{"formula": "Na2Si2S5", "sg": "Cmcm", "xc": "r²SCAN+rVV10", "magnetic moment [μB/atom]": 0.00}
{"formula": "TlBiS4", "sg": "Pcca", "xc": "r²SCAN+rVV10", "magnetic moment [μB/atom]": 0.00}